DFT results

Sc3Se2S (Immm), +2% uniaxial strain along [001], other dimensions held by HSE (remark: without LO-TO splitting) => highest zone-center phonon frequency 377 cm-1
CrGe4 (Im-3m) by MACE-MPA-0 (machine-learned potential) (remark: without LO-TO splitting) => highest zone-center phonon frequency 253 cm-1
BaLaPd<sub>2</sub>P<sub>2</sub> (P-3m1) by HSE (remark: without LO-TO splitting) => highest zone-center phonon frequency 264 cm-1
Zn<sub>2</sub>SnPbSb<sub>4</sub> (I-4), under 1.5 GPa by PET-OMat-S (machine-learned potential) (remark: without LO-TO splitting) => highest zone-center phonon frequency 199 cm-1
BaMgCu<sub>2</sub> (R-3m) by r²SCAN (remark: without LO-TO splitting) => highest zone-center phonon frequency 280 cm-1
CaZn<sub>5</sub>O<sub>6</sub> (C222) by GGA-PBEsol (remark: without LO-TO splitting) => highest zone-center phonon frequency 537 cm-1
C<sub>2</sub>F<sub>6</sub>S (P2<sub>1</sub>/m) by r2SCAN+D3(BJ) (remark: without LO-TO splitting) => highest zone-center phonon frequency 1822 cm-1
AuZnGe (F-43m) by HSE (remark: without LO-TO splitting) => highest zone-center phonon frequency 152 cm-1
La4Sc4SeS (C2/m), on the lattice of La4Al4SeS by GGA-PBEsol (remark: without LO-TO splitting) => highest zone-center phonon frequency 355 cm-1
BaMgPt<sub>2</sub>Zn (I-4m2) by PET-MAD-S 1.6 (machine-learned potential) (remark: without LO-TO splitting) => highest zone-center phonon frequency 280 cm-1
Ga<sub>2</sub>IBr (C2/m) by r2SCAN+D3(BJ) (remark: without LO-TO splitting) => highest zone-center phonon frequency 328 cm-1
Mg<sub>2</sub>HgZn<sub>5</sub>Se<sub>8</sub> (P3m1), uniaxial strain ε = +1.5% along [11-20] by r²SCAN (remark: without LO-TO splitting) => highest zone-center phonon frequency 335 cm-1
spinel MgV2O4 (Fd-3m), +1.6% uniaxial strain along [001] by SevenNet-0 (machine-learned potential) (remark: not the ground state; without LO-TO splitting) => highest zone-center phonon frequency 589 cm-1
Hf<sub>2</sub>ZrGa<sub>3</sub>Al<sub>6</sub> (Fmmm), under biaxial strain of +1.6% in the (001) plane by PET-MAD-S 1.6 (machine-learned potential) (remark: without LO-TO splitting) => highest zone-center phonon frequency 312 cm-1
Ba<sub>2</sub>TlNbO<sub>6</sub> (Fm-3m) by SevenNet-l3i5 (machine-learned potential) (remark: without LO-TO splitting) => highest zone-center phonon frequency 740 cm-1
SrNbNO<sub>2</sub> (I4cm), uniaxial strain ε = -1% along [110] by GGA-PBEsol (remark: without LO-TO splitting) => highest zone-center phonon frequency 902 cm-1